Simulation summary

(101) surface of α-cristobalite SiO2 with a single-silanol density of 4.9 nm⁻², C atom (in C5H5MgO3; bonded to H, O and 2 C; one of 2 alike) of the adsorbed product of the step O-Mg(C5H5)* + O3 → O-Mg(C5H5O3)* (earlier: MgCp2 binds at O-H and loses Cp as CpH), adsorption density 0.61 nm⁻² by r2SCAN ΔSCF on r2SCAN+rVV10 geometries (remark: its lab check passed, but had no case like this; the product may have lower forms) -> C 1s binding energy (referenced to the vacuum level of the adsorbate-free surface, calibrated to one measured line) 291.34 eV
bare TiN(100), C atom (bonded to 3 H and N; one of 8 alike) of intact adsorbed Sn(NMe2)4, coverage 0.86 per nm² by PBEsol ΔSCF on r2SCAN+rVV10 geometries (remark: its lab check passed, but had no case like this; at best metastable, as a reacted form is lower; the hole is probably overscreened in this small cell) -> BE(C 1s) relative to the Fermi edge with single-line experimental calibration 286.52 eV
hydroxylated monoclinic HfO2(-111), with 2.3 terminal OH and 2.3 bridging OH per nm², C atom (in C6H14O2Ti; bonded to 3 H and C; 2.4 Å above the adsorbate-free surface's top heavy atom; one of 2 alike) of the adsorbed product of the step O-H* + O-Ti(OiPr)3* → (O)2Ti(OiPr)2* + iPrOH (earlier: Ti(OiPr)4 binds at O-H and loses OiPr as iPrOH), coverage 0.76 per nm² by PBEsol ΔSCF on r2SCAN+rVV10 geometries (remark: its lab check passed, but had no case like this; the product may have lower forms) -> C 1s binding energy (referenced to the vacuum level of the adsorbate-free surface, calibrated to one measured line) 289.40 eV
clean Pt(111) surface, C atom (in C4H10AlO; bonded to H, O and 2 C) of the adsorbed product of the step AlMe2(OiPr) → AlMe(OiPr)* + Me*, adsorption density 0.94 nm⁻² by r2SCAN ΔSCF on r2SCAN+rVV10 geometries (remark: its lab check passed, but had no case like this; the program warned about the relaxation's electronic state; the product may have lower forms) -> BE(C 1s) relative to the Fermi edge with single-line experimental calibration 285.43 eV
Si(100)-(2×1), with one H on each dimer atom, C atom (in C5H5; bonded to H and 2 C, and to Si of the surface) of the adsorbed product of the step Si-H* + CoCp2 → Si-C5H5* + CoH(C5H5), coverage 0.85 per nm² by HSE06 ΔSCF on r2SCAN+rVV10 geometries (remark: the product may have lower forms) -> C 1s binding energy (referenced to the vacuum level of the adsorbate-free surface, calibrated to one measured line) 289.08 eV
bare β-Si3N4 (0001) surface, C atom (bonded to 2 H, C and Al, and to Si of the surface) of intact adsorbed AlEt3, adsorption density 0.67 nm⁻² by r2SCAN ΔSCF on r2SCAN+rVV10 geometries (remark: its lab check passed, but had no case like this; the surface is metastable, as it has a lower form; at best metastable, as a reacted form is lower) -> C 1s binding energy (referenced to the vacuum level of the adsorbate-free surface, calibrated to one measured line) 290.50 eV
hydroxylated wz-ZnO(0001) (5.6 μ-OH nm⁻²), C atom (in C4H10AlO; bonded to 3 H and Al) of the adsorbed product of the step O-H* + AlMe2(OiPr) → O-AlMe(OiPr)* + CH4, adsorption density 0.92 nm⁻² by HSE06 ΔSCF on r2SCAN+rVV10 geometries (remark: its lab check passed, but had no case like this; the slab has an unscreened polarization field; the slab's own field lowers the top's lines by roughly 0.2 eV against the substrate's; the product may have lower forms) -> C 1s binding energy (referenced to the vacuum level of the adsorbate-free surface, calibrated to one measured line) 286.68 eV
amorphous Al2O3 surface with OH at an areal density of 7.2 nm⁻², C atom (bonded to N and 3 C; one of 2 alike) of intact adsorbed W(NtBu)2(NMe2)2, adsorption density 0.45 nm⁻² by HSE06 ΔSCF on r2SCAN+rVV10 geometries (remark: its lab check passed, but had no case like this; one small patch, and a learned potential made the glass; the surface is metastable, as it has a lower form; at best metastable, as a reacted form is lower) -> C 1s binding energy (referenced to the vacuum level of the adsorbate-free surface, calibrated to one measured line) 291.18 eV
dimerized Ge(100) (2×1) with a monolayer of H, one on each dimer atom, C atom (in C5H5Mg; bonded to H, 2 C and Mg; one of 5 alike) of the adsorbed product of the step Ge-H* + MgCp2 → Ge-Mg(C5H5)* + CpH, adsorption density 0.78 nm⁻² by PBEsol ΔSCF on r2SCAN+rVV10 geometries (remark: its lab check passed, but had no case like this; the product may have lower forms) -> C 1s binding energy (referenced to the vacuum level of the adsorbate-free surface, calibrated to one measured line) 289.53 eV
hydroxylated anatase TiO2(001) at a terminal OH coverage of 4.7 nm⁻², C atom (bonded to 3 H and C) of intact adsorbed BuOH, adsorption density 0.78 nm⁻² by r2SCAN ΔSCF on r2SCAN+rVV10 geometries (remark: the real surface's full reconstruction is left out) -> C 1s binding energy (referenced to the vacuum level of the adsorbate-free surface, calibrated to one measured line) 290.14 eV
bare (001) surface of C54-TiSi2, C atom (bonded to H and 2 C, and to Ti of the surface) of intact adsorbed RuCp2, adsorption density 0.64 nm⁻² by r2SCAN ΔSCF on r2SCAN+rVV10 geometries (remark: its lab check passed, but had no case like this; the thin slab distorts; the surface is metastable, as it has a lower form; partly dissociated, with a bond stretched by over 18%; a bond of the surface opens) -> BE(C 1s) relative to the Fermi edge with single-line experimental calibration 283.69 eV
pristine Si0.5Ge0.5(100) with buckled dimers in a p(2×2) arrangement, C atom (bonded to 2 H, O and C) of intact adsorbed EtOH, adsorption density 0.82 nm⁻² by HSE06 ΔSCF on r2SCAN+rVV10 geometries (remark: one random arrangement of the alloy; less sure, as electrons probably drifted into a level that the hole pulls down) -> C 1s binding energy (referenced to the vacuum level of the adsorbate-free surface, calibrated to one measured line) 292.20 eV
AlN(0001) slab with three F adatoms per four first-layer Al atoms, C atom (bonded to 3 H and Al) of intact adsorbed AlMe3, adsorption density 1.00 nm⁻² by PBEsol ΔSCF on r2SCAN+rVV10 geometries (remark: its lab check passed, but had no case like this; the slab has an unscreened polarization field; the slab's own field lowers the top's lines by roughly 0.55 eV against the substrate's; a bond of the surface opens) -> C 1s binding energy (referenced to the vacuum level of the adsorbate-free surface, calibrated to one measured line) 289.37 eV
bare MgO(100) surface, C atom (bonded to 2 H, N and C; one of 4 alike) of intact adsorbed Hf(NEtMe)4, adsorption density 0.71 nm⁻² by PBEsol ΔSCF on r2SCAN+rVV10 geometries (remark: its lab check passed, but had no case like this) -> C 1s binding energy (referenced to the vacuum level of the adsorbate-free surface, calibrated to one measured line) 290.10 eV
bare θ-TaN(0001), ending in Ta, C atom (in C5HF6O2; bonded to H and 2 C, and to 2 Ta of the surface) of reacted hexafluoroacetylacetone (enol) (split into C5HF6O2 (on Ta) and H (on Ta)), adsorption density 1.12 nm⁻² by RPBE ΔSCF on r2SCAN+rVV10 geometries (remark: its lab check passed, but had no case like this; the surface is metastable, as it has a lower form; other products may be lower) -> BE(C 1s) relative to the Fermi edge with single-line experimental calibration 284.70 eV
a-Si2N2O with 1.7 NH2/nm², 3.4 OH/nm² and 3.4 NH/nm², C atom (bonded to 3 H and In; one of 3 alike) of intact adsorbed InMe3, adsorption density 0.85 nm⁻² by PBEsol ΔSCF on r2SCAN+rVV10 geometries (remark: its lab check passed, but had no case like this; one small patch, and a learned potential made the glass; the surface is metastable, as it has a lower form) -> C 1s binding energy (referenced to the vacuum level of the adsorbate-free surface, calibrated to one measured line) 288.25 eV
GaAs(100)-(2×2), ending in As dimers with one H each, C atom (in C5H16NSi, which has no bond to the surface; bonded to 3 H and N; one of 2 alike) of reacted SiMe3(NMe2) (turned into C5H16NSi (with H from the slab, with no bond to the surface)), adsorption density 0.78 nm⁻² by PBEsol ΔSCF on r2SCAN+rVV10 geometries (remark: its lab check passed, but had no case like this; other products may be lower) -> C 1s binding energy (referenced to the vacuum level of the adsorbate-free surface, calibrated to one measured line) 291.60 eV
(0001) surface of 4H-SiC with every top-layer Si atom terminated by a single OH, C atom (bonded to 3 H and Al; one of 3 alike) of intact adsorbed AlMe3, adsorption density 1.02 nm⁻² by r2SCAN ΔSCF on r2SCAN+rVV10 geometries (remark: its lab check passed, but had no case like this; an idealized termination) -> C 1s binding energy (referenced to the vacuum level of the adsorbate-free surface, calibrated to one measured line) 287.59 eV, ΔE_B(C 1s) relative to the substrate line -0.06 eV, C 1s initial-state shift vs. the substrate line -1.79 eV, C 1s core-level shift from the substrate line (final-state part only) 1.73 eV
bare zinc-blende ZnS(110), C atom (bonded to 3 H and Si; one of 3 alike) of intact adsorbed SiMe3Cl, coverage 0.82 per nm² by HSE06 ΔSCF on r2SCAN+rVV10 geometries (remark: its lab check passed, but had no case like this) -> C 1s binding energy (referenced to the vacuum level of the adsorbate-free surface, calibrated to one measured line) 290.13 eV
hydroxylated m-ZrO2(-111) slab with 4.5 bridge-bonded OH per nm² of surface, C atom (in C4H13N2Si; bonded to 3 H and N; one of 4 alike) of the adsorbed product of the step O-H* + SiH(NMe2)3 → O-SiH(NMe2)2* + HNMe2, adsorption density 0.75 nm⁻² by PBEsol ΔSCF on r2SCAN+rVV10 geometries (remark: its lab check passed, but had no case like this; the product may have lower forms) -> C 1s binding energy (referenced to the vacuum level of the adsorbate-free surface, calibrated to one measured line) 290.76 eV
(2×2)-O_hcp/Ru(0001) at θ_O = 0.25, C atom (bonded to H, 2 C and Mo, and to Ru of the surface) of intact adsorbed Mo(C6H6)2, adsorption density 0.99 nm⁻² by PBEsol ΔSCF on r2SCAN+rVV10 geometries (remark: its lab check passed, but had no case like this; partly dissociated, with a bond stretched by over 18%; at best metastable, as a reacted form is lower; a bond of the surface opens) -> BE(C 1s) relative to the Fermi edge with single-line experimental calibration 284.59 eV
clean Mo(110) surface, C atom (bonded to 3 H and N) of intact adsorbed HNEtMe, adsorption density 0.89 nm⁻² by RPBE ΔSCF on r2SCAN+rVV10 geometries (remark: its lab check passed, but had no case like this) -> BE(C 1s) relative to the Fermi edge with single-line experimental calibration 285.81 eV
bare Cu(111), C atom (in C6H5CoO; bonded to H, 2 C and Co; one of 5 alike) of the adsorbed product of the step CoCp(CO)2 → Co(C5H5)(CO)* + CO*, coverage 1.14 per nm² by RPBE ΔSCF on r2SCAN+rVV10 geometries (remark: its lab check passed, but had no case like this; not fully relaxed in its magnetic state; the product may have lower forms) -> BE(C 1s) relative to the Fermi edge with single-line experimental calibration 284.31 eV
amorphous InGaZnO4 surface with OH at an areal density of 6.9 nm⁻², C atom (in C6H16N2Zr; bonded to 3 H and C; one of 2 alike) of the adsorbed product of the step O-H* + O-Zr(NEtMe)3* → (O)2Zr(NEtMe)2* + HNEtMe (earlier: Zr(NEtMe)4 binds at O-H and loses NEtMe as HNEtMe), adsorption density 0.86 nm⁻² by r2SCAN ΔSCF on r2SCAN+rVV10 geometries (remark: its lab check passed, but had no case like this; one small patch, and a learned potential made the glass; the surface is metastable, as it has a lower form; the product may have lower forms) -> C 1s binding energy (referenced to the vacuum level of the adsorbate-free surface, calibrated to one measured line) 289.15 eV